Calculated properties

HSE06 ΔSCF on r²SCAN geometries gives an In atom (with a share of the trapped electrons; neighbours O at 2.18, 2.22, 2.31, 2.40 and 2.51 Å; nearest metal Ga at 2.86 Å; 1.98 Å from the defect) at an O vacancy with one H 2.1 Å away (charge -1; as H on metal; the missing O was bonded to 2 In and 1 Ga; the metals nearest to the vacant site are Ga at 1.6 Å, In at 2.0 Å, In at 2.2 Å, In at 3.7 Å and Ga at 3.7 Å) in amorphous In-Ga-O with In:Ga = 1:1 (remark: not checked against measurements; a learned potential made the glass; it may ionize in a larger cell; metals trap two of the electrons, and in HSE06 such forms are almost never as stable as charge +1; without the cell's charged background, about 0.2 eV higher per unit of positive charge) a core-level In 3d binding-energy shift (relative to its element's mean in the defect-free film) of -0.28 eV.
HSE06 ΔSCF on r²SCAN geometries gives an In atom (neighbours O at 2.09, 2.12, 2.18 and 2.21 Å; H at 1.81 Å; nearest metal Ga at 3.20 Å; 1.81 Å from the defect) at an O vacancy holding two H (charge 0; as two H on metals; the missing O was bonded to 2 In and 2 Ga; nearest metals In at 1.9 Å, Ga at 2.1 Å, In at 2.1 Å, Ga at 2.9 Å and Ga at 3.4 Å) in amorphous In-Ga-O with In:Ga = 2:1 (remark: not checked against measurements; a learned potential made the glass; includes a lasting rearrangement of the glass) a core-level In 3d binding-energy shift (relative to its element's mean in the defect-free film) of 0.00 eV.
HSE06 ΔSCF on r²SCAN geometries gives the metal atom (of those within 4 Å) whose 1s level changes most at an O vacancy (charge +2) in amorphous In-Zn-O with In:Zn = 2:1 (remark: not checked against measurements; a learned potential made the glass; without the cell's charged background, about 0.2 eV higher per unit of positive charge; some sites aren't minima in HSE06; some sites include a lasting rearrangement of the glass) a core-level In 3d binding-energy shift (relative to its element's mean in the defect-free film, mean over 24 sites where that is In) of 0.28 eV, a core-level In 3d binding-energy shift (relative to its element's mean in the defect-free film, lowest of 24 sites where that is In) of -0.11 eV, a core-level In 3d binding-energy shift (relative to its element's mean in the defect-free film, highest of 24 sites where that is In) of 0.75 eV, a core-level In 3d binding-energy shift (relative to its element's mean in the defect-free film, mean over the 5 sites where it's bonded to 4 O) of 0.46 eV, a core-level In 3d binding-energy shift (relative to its element's mean in the defect-free film, mean over the 16 sites where it's bonded to 5 O) of 0.24 eV and a core-level In 3d binding-energy shift (relative to its element's mean in the defect-free film, mean over the 3 sites where it's bonded to 6 O) of 0.18 eV.
HSE06 ΔSCF on r²SCAN geometries gives an In atom (neighbours O at 2.11, 2.12, 2.14, 2.18 and 2.24 Å; nearest metal Zn at 3.13 Å; 2.67 Å from the defect) at interstitial H (charge +1; as a hydroxyl; nearest metals Zn at 2.4 Å, Zn at 2.4 Å, Zn at 2.4 Å, Zn at 2.6 Å and In at 2.7 Å) in a-InGaZnO (In:Ga:Zn = 1:1:4) (remark: not checked against measurements; a learned potential made the glass; includes a lasting rearrangement of the glass; without the cell's charged background, about 0.2 eV higher per unit of positive charge) a core-level In 3d binding-energy shift (relative to its element's mean in the defect-free film) of 0.30 eV.
HSE06 ΔSCF on r²SCAN geometries gives an In atom (with a share of the trapped electrons; neighbours O at 2.12, 2.18, 2.25 and 2.41 Å; nearest metal In at 2.84 Å; 1.97 Å from the defect) at an O vacancy with one H 2.5 Å away (charge -1; as H on metal; the missing O was bonded to 4 In; the metals nearest to the vacant site are In at 1.9 Å, In at 2.0 Å, In at 2.5 Å, In at 2.7 Å and Ga at 3.6 Å) in amorphous InGaZnO4 of low density (5.53 g/cm³) (remark: not checked against measurements; a learned potential made the glass; metals trap two of the electrons, and in HSE06 such forms are almost never as stable as charge +1; includes a lasting rearrangement of the glass; without the cell's charged background, about 0.2 eV higher per unit of positive charge) a core-level In 3d binding-energy shift (relative to its element's mean in the defect-free film) of -0.34 eV.
LAK ΔSCF on r²SCAN geometries predicts that an In atom (neighbours O at 2.07, 2.11, 2.15, 2.18, 2.26 and 2.40 Å; nearest metal In at 3.16 Å; 3.19 Å from the defect) at interstitial H (charge +1; as a hydroxyl; nearest metals In at 2.5 Å, In at 2.7 Å, In at 2.9 Å, In at 3.2 Å and In at 3.3 Å) in amorphous In-Ga oxide (In:Ga = 3:1) (remark: not checked against measurements; a learned potential made the glass; without the cell's charged background, about 0.2 eV higher per unit of positive charge) has a core-level In 3d binding-energy shift (relative to its element's mean in the defect-free film) of 0.10 eV.
HSE06 ΔSCF on r²SCAN geometries predicts that an In atom (with a share of the trapped electrons; neighbours O at 2.13, 2.20, 2.20 and 2.52 Å; nearest metal In at 2.96 Å; 4.1 Å from the defect) at an O vacancy holding one H (charge -1; as H on metal; the missing O was bonded to 1 In, 1 Ga and 1 Zn; nearest metals Ga at 1.8 Å, Zn at 2.5 Å, In at 2.6 Å, Zn at 3.0 Å and In at 3.5 Å) in amorphous In-Ga-Zn oxide (In:Ga:Zn = 4:2:3) (remark: not checked against measurements; a learned potential made the glass; it may ionize in a larger cell; metals trap two of the electrons, and in HSE06 such forms are almost never as stable as charge +1; without the cell's charged background, about 0.2 eV higher per unit of positive charge) has a core-level In 3d binding-energy shift (relative to its element's mean in the defect-free film) of -0.73 eV.
HSE06 ΔSCF on r²SCAN geometries gives an In atom (with a share of the trapped electrons; neighbours O at 2.09, 2.15, 2.16 and 2.45 Å; nearest metal Ga at 2.54 Å; 2.69 Å from the defect) at an O vacancy holding one H (charge -1; as H on metal; the missing O was bonded to 3 In and 1 Ga; nearest metals Ga at 1.8 Å, In at 2.2 Å, In at 2.4 Å, In at 2.7 Å and Ga at 2.8 Å) in amorphous In-Ga-O with In:Ga = 1:2 (remark: not checked against measurements; a learned potential made the glass; metals trap two of the electrons, and in HSE06 such forms are almost never as stable as charge +1; includes a lasting rearrangement of the glass; without the cell's charged background, about 0.2 eV higher per unit of positive charge) a core-level In 3d binding-energy shift (relative to its element's mean in the defect-free film) of -0.76 eV.